We ran HSE on CaZnGa4O8 (No. 216) (remark: doubtful: it includes the strain energy of another functional's geometry) and found that its ΔH_mix relative to ZnGa2O4 (Fd-3m) and CaGa2O4 (Fd-3m) is 14.98 meV per atom.